crystal	symmetry	system	theory	surface energy [J/m^2]
Cs5CuSb2	R-3m	(11-20)-oriented surface, 12.7 Å film	PET-MAD-S 1.6 (machine-learned potential)	0.23